Q: What does HISS+SOC give for ZnSnS (P2_1/m)?
A: The calculated Eg is 0.00 eV.

Task: estimate the hybrid DFT (HSE06) result for Ta5WMo4 (P4/mmm).
Answer: calculated Eg 0.00 eV

Task: estimate the sX-LDA result for PbZrSn2O7 (P2_1/m).
Answer: calculated Eg 3.35 eV

Q: What does AM05 give for LaYO3 (R-3) (at a pressure of 3 GPa)?
A: The calculated Eg is 4.04 eV.

Task: estimate the PBEsol+DMFT result for ZrNi2Cd5 (I4/mmm).
Answer: calculated Eg 0.00 eV

Task: estimate the hybrid DFT (HSE06) result for LuSiNO2 (Imma) (on the lattice of LuTiNO2).
Answer: calculated Eg 2.64 eV

Q: What does PBEsol+DMFT give for TiMnTe4 (P-3m1) (under biaxial strain of +3% in the (0001) plane, other dimensions fixed)?
A: The calculated Eg is 0.00 eV.

Task: estimate the r²SCAN+rVV10 result for Sn5Se6 (R-3m).
Answer: calculated Eg 0.00 eV